Calculated properties

Formula  Symmetry  Functional  Result
Au3NbSeTe3  No. 160  DFT-r2SCAN  density 7.893 g/cm³; mean distance to the nearest neighbour 2.617 Å; lattice constant a 8.706 Å; lattice constant c 11.02 Å; mean distance from the Au site to its 6 nearest neighbours 2.830 Å
Au2CdCuSc2  No. 139  DFT-r2SCAN  density 10.12 g/cm³; mean distance to the nearest neighbour 2.872 Å; lattice constant a 4.975 Å; lattice constant c 17.50 Å; mean distance from the Cd site to its 10 nearest neighbours 2.882 Å
S4TaW  No. 187  r2SCAN+D3(BJ)  density 7.357 g/cm³; mean distance to the nearest neighbour 2.434 Å; lattice constant a 3.246 Å; lattice constant c 12.19 Å; mean distance from the Ta site to its 6 nearest neighbours 2.448 Å
Ba2Ca6La3Sr  No. 107  DFT-r2SCAN  density 3.064 g/cm³; mean distance to the nearest neighbour 3.839 Å; lattice constant a 6.204 Å; lattice constant c 28.71 Å; mean distance from Sr to its 14 nearest neighbours 4.130 Å; mean distance from La to its 14 nearest neighbours 4.079 Å